compound, space group, case, method, remark, electron band mass [m0], experiment
Sr3SiSe, "P3m1, No. 156", under 2 GPa, DFT-PBE, -, 0.32, -
cubic HfO2, -, -, DFT-PBEsol, -, 0.80, -
WMoO6, "Cmm2, No. 35", "ε_[001] = -3%, uniaxial", DFT-PBE, doubtful, 0.51, -
Ti2Si3C5, "P3m1, No. 156", "ε_[0001] = +1%, uniaxial", DFT (LDA), doubtful, 0.94, -
GeZrO4, P-4m2, -, BLYP, -, 0.22, -
SiO2, "Ima2, No. 46", -, DFT (LDA), -, 0.62, "SiO2 (amorphous): electron mass 0.5 m_e (film, tunnelling effective mass, thermally grown thin oxide, Fowler-Nordheim tunnelling)"
CaMn2O4, C2/c, -, revTPSS, -, 1.26, -
Sb2Se3, "Pnma, No. 62", "ε_[010] = -0.75%, uniaxial", GLLB-SC, "doubtful: the k-points may have missed a band edge, or a crossing of bands", 0.24, unstrained Sb2Se3 (Pnma): electron mass 2.2 m_e
Mg3P2, "P-3m1, No. 164", -, DFT-PBE, -, 0.34, -
Cs2Ge2Cl3I3, "P-4m2, No. 115", -, DFT-PBE, -, 0.12, -
Na2Zn2O3, "P21/c, No. 14", (100)-plane biaxial strain: -3.6%, mBJ, -, 0.43, -
LiCu3Al4O8, C2, -1.5% biaxial strain in the (010) plane, DFT-PBE, -, 0.65, -